crystal; case; theory; remark; result
bare TiN(100); "reaction Ru(EtCp)(NC4H4) → C11H12NRu* + H* (by C-H scission, on the surface's metal atoms; Ru(EtCp)(NC4H4) = (ethylcyclopentadienyl)(pyrrolyl)ruthenium) at a full inhibitor layer of aniline (bound by aniline → C6H6N* + ½ H2; 4.5 per nm²), 1.78 nm² cell"; optB88-vdW//r2SCAN+rVV10; "not checked against measurements; from a constrained structure, not a true saddle; the inhibitors move aside, over an unknown barrier"; "transition-state energy (relative to the separated reactants) 4.05 eV; shift of the transition-state energy by the inhibitor (inhibited less uninhibited surface, each at its best site) 4.63 eV"
amorphous SiO2 with 4.1 OH/nm²; "reaction [C8H17O3P]H* + HfCl4 → [C8H17O3P]HfCl3* + HCl at a full inhibitor layer of octylphosphonic acid (bound by OctPO3H2 + OH* → PC8H18O3* + H2O; 4.1 per nm²), 1.45 nm² surface unit cell, gas-phase pressure of 10 Pa"; transition-state theory on rev-vdW-DF2//r2SCAN+rVV10; "not checked against measurements; a chelated product may be lower; a higher saddle may lie on the way; from a constrained structure, not a true saddle; one patch of a glass that a learned potential made; the separated products may be too high; the slab has a lower form; the top may be a constrained point on the way into the layer; with estimated vibrations"; "log10 of the net rate per site in s⁻¹, ignoring competing reactions (150 °C) -4.6; log10 of the net rate per site in s⁻¹, ignoring competing reactions (250 °C) -3.9; log10 of the net rate per site in s⁻¹, ignoring competing reactions (350 °C) -3.3"
bare W(110); "tris(cyclopentadienyl)lanthanum adsorbed on a full inhibitor layer of butanethiol (bound by BuSH → C4H9S* + ½ H2; 6.1 per nm²), less one molecule per cell,, 1.48 nm² cell, gas at 10 Pa"; transition-state theory on optB88-vdW//r2SCAN+rVV10; "not checked against measurements; the reference layer relaxed to a lower form; with estimated vibrations"; log10 of the equilibrium fractional coverage by the intact molecule, ignoring reactions (250 °C) -4.7
hydroxylated hexagonal La2O3(0001), with 10.0 OH per nm²; reaction O-H* + Ru(EtCp)2 → O-Ru(EtCp)* + EtCpH (Ru(EtCp)2 = bis(ethylcyclopentadienyl)ruthenium), 1.20 nm² cell; optB88-vdW//r2SCAN+rVV10; "not checked against measurements; the slab has a lower form; the surface has many forms, and lower ones may exist"; "reaction energy (from the separated reactants to the adsorbed products) 0.62 eV; reaction energy (from the separated reactants to the separated products) 1.41 eV; desorption energy of the gaseous product 0.79 eV"
clean (100) facet of Cu; "reaction Ru(EtCp)2 → C14H17Ru* + H* (by C-H scission; Ru(EtCp)2 = bis(ethylcyclopentadienyl)ruthenium) at a full inhibitor layer of butanethiol (bound by BuSH → C4H9S* + ½ H2; 5.9 per nm²), less one molecule per cell,, surface cell area 1.01 nm²"; r2SCAN+rVV10; "not checked against measurements; a higher saddle may lie on the way; the reference layer relaxed to a lower form"; "transition-state energy (relative to the separated reactants) 1.95 eV; shift of the transition-state energy by the inhibitor (inhibited less uninhibited surface, each at its best site) 2.07 eV"
bare Ru(0001); "reaction Ru(tmm)(CO)3 → Ru(tmm)(CO)2* + CO* (Ru(tmm)(CO)3 = tricarbonyl(trimethylenemethane)ruthenium) at a full inhibitor layer of benzoic acid (bound by PhCOOH → C7H5O2* + ½ H2; 1.9 per nm²), 1.57 nm² cell, gas at 10 Pa"; transition-state theory on rev-vdW-DF2//r2SCAN+rVV10; "not checked against measurements; from a constrained structure, not a true saddle; the inhibitors move aside, over an unknown barrier; the top is only an upper limit; the top may be a constrained point on the way into the layer; with estimated vibrations"; "log10 of the rate constant of the reaction from the adsorbed state in s⁻¹ (250 °C) -5.1; log10 of the reverse rate constant in s⁻¹ (250 °C) -6.3; log10 of the reaction probability per collision (250 °C) -18.6"
amorphous HfO2 at an OH density of 6.7 per nm² on which Ru(dmpd)2 has reacted with a surface O-H* to give O-Ru(dmpd)* and Hdmpd; reaction Ru(dmpd)* + H2 → RuH(dmpd)* + H* (with that H on an atom that held the fragment), 1.19 nm² surface unit cell, gas-phase pressure of 10 Pa; transition-state theory on r2SCAN+rVV10; "not checked against measurements; one patch of a glass that a learned potential made; the precursor's own reaction is doubtful"; "log10 of the prefactor of the reaction from the adsorbed state in s⁻¹ (250 °C) 12.9; log10 of the rate constant of the reaction from the adsorbed state in s⁻¹ (250 °C) 4.5"
amorphous Al2O3 with 7.2 OH/nm²; bis(2,4-dimethylpentadienyl)ruthenium adsorbed, surface cell area 2.22 nm²; transition-state theory on optB88-vdW//r2SCAN+rVV10; "not checked against measurements; one patch of a glass that a learned potential made; the slab has a lower form"; "Arrhenius activation energy of molecular desorption (250 °C) 1.19 eV; log10 of the rate constant of molecular desorption in s⁻¹ (150 °C) 3.6; log10 of the rate constant of molecular desorption in s⁻¹ (250 °C) 6.4; log10 of the rate constant of molecular desorption in s⁻¹ (350 °C) 8.2; log10 of the rate constant of molecular desorption in s⁻¹ (450 °C) 9.5"